Computed values

fluorite-type AuGa<sub>2</sub> by DFT (r2SCAN) -> near-Fermi-level density of states (DOS, window half-width ≈ 0.2 eV) 0.294 states/eV per atom, ⟨v<sub>F</sub>⟩ 11.59 10⁵ m/s
LaAg2Zn [R-3m], (11-20) surface, 6.9 Å film by HSE12+SOC -> near-Fermi-level density of states (DOS, window half-width ≈ 0.2 eV) 0.547 states/eV per atom
Cu<sub>8</sub>Ge (1 0 0) surface [I4/mmm], 7.6-Å-thick slab by DFT (PBEsol) -> near-Fermi-level density of states (DOS, window half-width ≈ 0.2 eV) 0.358 states/eV per atom
ZrMoSi (0 0 1) surface [Pnma], 16.3-Å-thick slab by DFT (LDA) -> near-Fermi-level density of states (DOS, window half-width ≈ 0.2 eV) 0.570 states/eV per atom
titanium aluminide (0 0 1) surface [I4<sub>1</sub>/amd], 6.6-Å-thick slab by DFT (r2SCAN) -> near-Fermi-level density of states (DOS, window half-width ≈ 0.2 eV) 0.923 states/eV per atom
PdAuAl<sub>4</sub> (1 0 1) surface [P4/mmm], 10.3-Å-thick slab by r²SCAN+D3(BJ)-ATM+SOC -> near-Fermi-level density of states (DOS, window half-width ≈ 0.2 eV) 0.346 states/eV per atom
Hf3CoGe2 [Pnma], (001) surface, 5.1 Å film by r²SCAN+rVV10 -> near-Fermi-level density of states (DOS, window half-width ≈ 0.2 eV) 0.788 states/eV per atom
Y<sub>3</sub>Fe<sub>4</sub>Ga<sub>4</sub> (0 0 1) surface [I-43m], 10.9-Å-thick slab by DFT (r2SCAN) -> near-Fermi-level density of states (DOS, window half-width ≈ 0.2 eV) 0.673 states/eV per atom, spin polarisation near the Fermi level 4.34 %, maximum local spin moment 2.495 μ_B
TiVAs (1 0 0) surface [P4/nmm], 10.6-Å-thick slab by DFT (LDA) -> near-Fermi-level density of states (DOS, window half-width ≈ 0.2 eV) 0.906 states/eV per atom
tetragonal dichromium boride (1 0 1) surface, 8.1-Å-thick slab by DFT (r2SCAN) -> near-Fermi-level density of states (DOS, window half-width ≈ 0.2 eV) 0.884 states/eV per atom
Ta2NbC3 [P-3m1], (10-10) surface, 10.9 Å film by optB88-vdW -> near-Fermi-level density of states (DOS, window half-width ≈ 0.2 eV) 0.416 states/eV per atom
Ti2Ni [I4/mmm] by DFT (LDA) -> near-Fermi-level density of states (DOS, window half-width ≈ 0.2 eV) 0.807 states/eV per atom, ⟨v<sub>F</sub>⟩ 3.239 10⁵ m/s
Mg<sub>4</sub>IrPdIn<sub>2</sub> (11-20) surface [P-6m2], 9.2-Å-thick slab by DFT (PBEsol) (remark: doubtful) -> near-Fermi-level density of states (DOS, window half-width ≈ 0.2 eV) 0.510 states/eV per atom
ScPtIn2 [I4/mmm], (100) surface, 4.5 Å film by DFT (PBEsol) (remark: doubtful) -> near-Fermi-level density of states (DOS, window half-width ≈ 0.2 eV) 0.742 states/eV per atom
Mn<sub>2</sub>FePdNi<sub>2</sub> (1 1 0) surface [P4mm], 7.7-Å-thick slab by r²SCAN+rVV10 -> near-Fermi-level density of states (DOS, window half-width ≈ 0.2 eV) 0.480 states/eV per atom, spin polarisation near the Fermi level -44.18 %, maximum local spin moment 4.266 μ_B
CaCu2Ge [P63/mmc] by hybrid DFT (HSE06) -> near-Fermi-level density of states (DOS, window half-width ≈ 0.2 eV) 0.273 states/eV per atom
V<sub>9</sub>Mo<sub>2</sub> (1 1 0) surface [C2/m], 7.9-Å-thick slab by rev-vdW-DF2 -> near-Fermi-level density of states (DOS, window half-width ≈ 0.2 eV) 1.314 states/eV per atom
Mo2Ni [I4/mcm] by DFT (PBEsol) -> near-Fermi-level density of states (DOS, window half-width ≈ 0.2 eV) 1.020 states/eV per atom
nickel carbide [P6<sub>3</sub>22] by hybrid DFT (HSE06) -> near-Fermi-level density of states (DOS, window half-width ≈ 0.2 eV) 0.387 states/eV per atom
PtAuAg<sub>2</sub> [Pmm2] by vdW-DF-cx -> near-Fermi-level density of states (DOS, window half-width ≈ 0.2 eV) 0.352 states/eV per atom, ⟨v<sub>F</sub>⟩ 8.029 10⁵ m/s
Pt<sub>7</sub>Ag<sub>4</sub> (0 0 1) surface [C2/m], 6.7-Å-thick slab by SG4 -> near-Fermi-level density of states (DOS, window half-width ≈ 0.2 eV) 1.099 states/eV per atom
Mg<sub>3</sub>PdZn, (110)-oriented slab, ca. 9 Å thick, in the ordered crystal's own setting by mBEEF -> near-Fermi-level density of states (DOS, window half-width ≈ 0.2 eV) 0.410 states/eV per atom
La<sub>2</sub>Pd<sub>2</sub>Sn (1 0 0) surface [P4/mbm], 11.7-Å-thick slab by r²SCAN+SOC -> near-Fermi-level density of states (DOS, window half-width ≈ 0.2 eV) 0.527 states/eV per atom
orthorhombic ruthenium diboride (1 0 0) surface, 7.1-Å-thick slab by DFT (PBEsol) -> near-Fermi-level density of states (DOS, window half-width ≈ 0.2 eV) 0.302 states/eV per atom
Ge<sub>3</sub>C (1 0 0) surface [Imm2], 9.3-Å-thick slab by hybrid DFT (HSE06) -> near-Fermi-level density of states (DOS, window half-width ≈ 0.2 eV) 0.311 states/eV per atom
Hf<sub>2</sub>CoGe<sub>2</sub> (1 0 0) surface [P4/mbm], 12.4-Å-thick slab by DFT (r2SCAN) -> near-Fermi-level density of states (DOS, window half-width ≈ 0.2 eV) 0.376 states/eV per atom
Hf2In5, (100) film, about 10 Å thick by hybrid DFT (HSE06) -> near-Fermi-level density of states (DOS, window half-width ≈ 0.2 eV) 0.556 states/eV per atom
CrMnSe<sub>4</sub> [P2/m], freestanding sheet, 2 layers thick by optPBE-vdW -> near-Fermi-level density of states (DOS, window half-width ≈ 0.2 eV) 0.392 states/eV per atom, spin polarisation near the Fermi level 71.17 %, maximum local spin moment 3.011 μ_B
PuOs2Si2 [I4/mmm], (100) surface, 8.2 Å film by PBEsol+SOC -> near-Fermi-level density of states (DOS, window half-width ≈ 0.2 eV) 1.730 states/eV per atom, maximum local spin moment 4.684 μ_B, largest magnitude of the atomic orbital moment μ<sub>L</sub> 2.793 μ_B
Ti<sub>4</sub>FeNi, (110)-oriented slab, ~8 Å thick, outermost Fe replaced by Cu by DFT (r2SCAN) -> near-Fermi-level density of states (DOS, window half-width ≈ 0.2 eV) 0.949 states/eV per atom
KCuFCl<sub>2</sub> [I4/mcm] by DFT (LDA) -> near-Fermi-level density of states (DOS, window half-width ≈ 0.2 eV) 0.222 states/eV per atom
Ba<sub>2</sub>LaAu (1 1 0) surface [P4mm], 13.8-Å-thick slab by DFT (PBEsol) -> near-Fermi-level density of states (DOS, window half-width ≈ 0.2 eV) 1.568 states/eV per atom